{"compound": "Sr4CoTiO8", "space_group": "#65", "method": "r2SCAN+U", "electron density-of-states effective mass [m0]": 7.6, "effective density of states in the conduction band at room temperature [cm^-3]": 5.3e+20, "energy distance to the next-lowest conduction band with the same spin orientation [eV]": 0.00, "hole mass [m0]": 2.7, "density of states effective mass of holes [m0]": 5.0, "N_v at room temperature [cm^-3]": 2.8e+20}
{"compound": "K2TlTiBr6", "space_group": "#2", "method": "r2SCAN+U+rVV10", "electron density-of-states effective mass [m0]": 1.8, "effective density of states in the conduction band at room temperature [cm^-3]": 5.9e+19, "energy distance to the next-lowest conduction band with the same spin orientation [eV]": 0.08, "ΔE from CBM to opposite-spin CBM [eV]": 0.66, "hole mass [m0]": 5.3, "density of states effective mass of holes [m0]": 3.0}